{"formula": "LaPtCuGa", "sg": "R3m, rhombohedral", "xc": "MACE-MPA-0 (machine-learned potential)", "volume [Å³/atom]": 20.7}
{"formula": "Mg2HgZn2Te5", "sg": "R3m, rhombohedral", "case": "under an applied pressure of 1 GPa", "xc": "MN12-SX", "calculated band gap [eV]": 1.48}
{"formula": "aluminium antimonide", "sg": "P42/mnm, tetragonal", "case": "-0.5% strain applied along the [110] axis", "xc": "SCAN+rVV10", "energy relative to the unstrained cell [meV/atom]": 0.133, "uniaxial stress, positive in tension [GPa]": -0.267}
{"formula": "SrCaBr2", "sg": "R-3m", "case": "+3% uniaxial strain along [1-100], other dimensions held", "xc": "BLYP", "density of states within about 0.2 eV of the Fermi level [states/eV per atom]": 0.497, "mean Fermi velocity [10⁵ m/s]": 3.242, "energy relative to the unstrained cell [meV/atom]": 2.023, "uniaxial stress, positive in tension [GPa]": 0.556}